DFT results

Compound	System	Theory	Remark	Result
Al vacancy on Al/Cu-terminated D513 Cu2Al3(10-10)	most stable bulk-truncated termination	r²SCAN	not checked against measurements; its lowest form is Cu vacancy plus Cu on Al's site; a lower form of the defect may exist; this ideal face wouldn't be stable in equilibrium	ν$_{0}$ across [010] from the Vineyard formula 490 THz; magnitude of the imaginary phonon frequency at the diffusion saddle point, across [010] 2.1 THz
Ru(ads) on the Os$_{2}$Al$_{3}$-type Ru$_{2}$Al$_{3}$(001) surface (Al termination)	most stable bulk-truncated termination	r²SCAN	not checked against measurements; uses lower magnetic states in which it wasn't relaxed	attempt frequency ν$_{0}$ from Vineyard's formula 1.9 THz; TS imaginary frequency (magnitude) 2.4 THz
single Si vacancy at the Si-terminated RhSi(001) surface (MnP type)	most stable bulk-truncated termination	r²SCAN	not checked against measurements; this ideal face wouldn't be stable in equilibrium	hTST prefactor for jumps in the [010] direction 2.3 THz; TS imaginary frequency, magnitude, [010] direction 2.3 THz
the W adatom on bcc W(111)	ideal cut	r²SCAN	not checked against measurements; this ideal face wouldn't be stable in equilibrium	attempt frequency ν$_{0}$ from Vineyard's formula 60 THz; TS imaginary frequency (magnitude) 2.1 THz
silicon adatom on the silicon-terminated (021) face of C49-phase HfSi$_{2}$	without surface reconstruction	r²SCAN	not checked against measurements; a lower path may exist; another, rearranged cut of this plane is lower; this ideal face wouldn't be stable in equilibrium	ν$_{0}$ across [100] from the Vineyard formula 31 THz; magnitude of the imaginary phonon frequency at the diffusion saddle point, across [100] 3.3 THz
ruthenium adatom on the (0001) face of hcp ruthenium	without surface reconstruction	r²SCAN	not checked against measurements; uses lower magnetic states in which it wasn't relaxed	attempt frequency ν$_{0}$ from Vineyard's formula 19 THz; TS imaginary frequency (magnitude) 2.4 THz
the Al vacancy on Al-terminated D022 Al3Ta(101)	ideal cut, lowest-energy termination	r²SCAN	not checked against measurements; this ideal face wouldn't be stable in equilibrium	ν$_{0}$ across [010] from the Vineyard formula 2.7 THz; magnitude of the imaginary phonon frequency at the diffusion saddle point, across [010] 2.6 THz
single Si vacancy at the Si-terminated IrSi(011) surface (MnP type)	most stable bulk-truncated termination	r²SCAN	not checked against measurements; the perfect crystal would probably distort at 0 K; the crystal distorts easily, so it may depend on the cell	ν$_{0}$ across [100] from the Vineyard formula 4.6 THz; magnitude of the imaginary phonon frequency at the diffusion saddle point, across [100] 2.5 THz
Si atom adsorbed on the Si termination of CrB-type ZrSi(010)	most stable bulk-truncated termination	r²SCAN	not checked against measurements	ν$_{0}$ across [001] from the Vineyard formula 9.2 THz; magnitude of the imaginary phonon frequency at the diffusion saddle point, across [001] 3.6 THz
Zr_ads on Si-terminated C49-ZrSi$_{2}$(021)	without surface reconstruction	r²SCAN	not checked against measurements; a lower form of the defect may exist; uses lower magnetic states in which it wasn't relaxed; another, rearranged cut of this plane is lower; this ideal face wouldn't be stable in equilibrium	hTST prefactor for jumps in the [100] direction 12 THz; TS imaginary frequency, magnitude, [100] direction 2.3 THz
the Ni adatom on Ni-terminated δ-Ni2Si(100)	ideal cut, lowest-energy termination	r²SCAN	not checked against measurements; a lower path may exist	ν$_{0}$ across [010] from the Vineyard formula 15 THz; magnitude of the imaginary phonon frequency at the diffusion saddle point, across [010] 3.1 THz
single Si vacancy at the Si-terminated LaSi$_{2}$(112) surface (ThSi$_{2}$ type)	most stable bulk-truncated termination	r²SCAN	not checked against measurements; a lower path may exist; this ideal face wouldn't be stable in equilibrium	hTST prefactor for jumps in the [$\bar{1}$10] direction 55 THz; TS imaginary frequency, magnitude, [$\bar{1}$10] direction 4.4 THz